Within HSE06 hybrid DFT, C_i in quartz (SiO2) [P3221, #154] (charge +1, spin 1/2, about C1 symmetry, nucleus: O with 1 C at 1.17 Å, part of the defect and with the most spin) (remark: a lower, rearranged state exists) is found to have a net p spin on the atom (in its PAW sphere) of 0.387 electrons.